Calculated properties

| formula | symmetry | theory | remark | B_0 [GPa] |
|---|---|---|---|---|
| Zr₄C₃N | Pm3̄m | MACE-MPA-0 (machine-learned potential) | - | 269 |
| RuCo₂PdSi₈ | P4/mmm | MACE-MPA-0 (machine-learned potential) | - | 166 |
| ErAuAl | F4̄3m | MACE-MPA-0 (machine-learned potential) | - | 68 |
| PbSi₃Ge₄ | P3m1 | PET-OMat-S (machine-learned potential) | - | 57 |
| Sc2AlN3 | P-3m1 | PET-MAD-S 1.6 (machine-learned potential) | - | 214 |
| HfZrS₄ | I4̄m2 | PET-OMat-S (machine-learned potential) | - | 54 |
| AlGa₃P₃N | R3m | PET-OMAD-S (machine-learned potential) | - | 96 |
| WVO₄ | Cmmm | MACE-MPA-0 (machine-learned potential) | doubtful: it relaxed to a cell whose proportions differ from the given one's by over 8% | 186 |
| TiNb3C2N2 | P-6m2 | r²SCAN | - | 305 |
| Sr₂TiMnO₆ | Fm3̄m | SevenNet-0 (machine-learned potential) | not the ground state | 130 |
| MgCdAl₄O₈ | F4̄3m | SevenNet-l3i5 (machine-learned potential) | - | 183 |
| Cd₄GeSiO₈ | I4̄ | SevenNet-0 (machine-learned potential) | - | 75 |